Computed values

When the (001) surface of MnP-type FeAs (Pnma) (5.9 Å film) is calculated with PBEsol+SOC (remark: not the ground state), the magnetic moment is 0.73 μ_B/atom. We ran DFT-PBEsol on Na3LaAs2 (C2/m) and found that its bulk modulus is 41 GPa. We ran DFT-PBEsol on Y2Rh3Cu (R-3m, no. 166) and found that its electronic density of states near the Fermi level (within about 0.4 eV) is 0.739 states/eV per atom. When Rb4CuAu3O8 (Cm, no. 8) is calculated with DFT-r2SCAN, the heat of formation is -0.97 eV/atom. We ran DFT-PBEsol on a tin-on-palladium substitution in VPd3 (Pm-3m, no. 221) (substituted fraction x = 1/24) (remark: not the ground state; doubtful) and found that its net spin magnetic moment per cell is 12.81 μ_B. When P substituting for Ge in thortveitite-type Sc2Ge2O7 (C2/m) (1 in 6) is calculated with MS1 (remark: doubtful: it includes the strain energy of another functional's geometry), the ΔE_sub is 0.31 eV. We ran DD-r2SCANH+SOC on ScBiO4 (Cmmm) and found that its calculated band gap is 2.53 eV. We ran r2SCAN+rVV10 on an antimony-on-tellurium substitution (site 6 of 6) in HfMo3Se2Te6 (P3m1, no. 156) (substituted fraction x = 1/24) and found that its lattice parameter along the a axis is 3.541 angstrom, its lattice parameter c is 27.97 angstrom, its average distance from the dopant site to its 3 nearest neighbors is 3.037 angstrom and its ΔV/V (per-atom volumes) is -0.633 %. We ran DFT-HSE06 on MgY2CoO6 (R-3, no. 148) (remark: doubtful: it includes the strain energy of another functional's geometry) and found that its heat of formation is -2.69 eV/atom. We ran DFT-r2SCAN on HfSn2GeO8 (Immm, no. 71) and found that its lattice parameter along the a axis is 6.265 angstrom, its unit-cell edge length b is 6.629 angstrom and its lattice parameter c is 6.671 angstrom. When a neutral Sr-on-Ra antisite in RaSr2S3 (P-3m1) (24-atom cell) is calculated with DFT (LDA), the calculated largest eigenvalue gap in the neighborhood of the Fermi level is 2.054 eV and the calculated energy gap between occupied and unoccupied states is 2.054 eV. When a neutral cobalt-on-nitrogen antisite in K2NaCoN6O12 (Fm-3, no. 202) (44-atom supercell) is calculated with SCAN+rVV10, the net spin magnetic moment per cell is 1.998 μ_B and the maximum site-projected spin moment is 1.521 μ_B. When a neutral ruthenium-on-platinum antisite (next to 8 Pt and 4 Ru) in Ru4Pt3 (I4/mmm, no. 139) (Ru-rich environment, 35 atoms per supercell) is calculated with BEEF-vdW (remark: doubtful: it includes the strain energy of another functional's geometry), the formation enthalpy is 0.28 eV. We ran SevenNet-l3i5 (machine-learned potential) on the (1 1 0) FeCoNi3 surface (Cmcm, no. 63) (13.8 Å thick film) and found that its γ_surf is 2.53 J/m^2. When a cadmium-on-zirconium substitution in orthorhombic perovskite calcium zirconate (substituted fraction x = 1/8) is calculated with DFT-PBEsol (remark: doubtful: the moment doesn't fit the electron count, so bands are partly filled on this k-mesh), the net spin magnetic moment per cell is 0.888 μ_B and the maximum site-projected spin moment is 0.198 μ_B. We ran DFT-HSE06 on Hg2Zn3Se3Te2 (Cm) and found that its heat of formation is -0.55 eV/atom.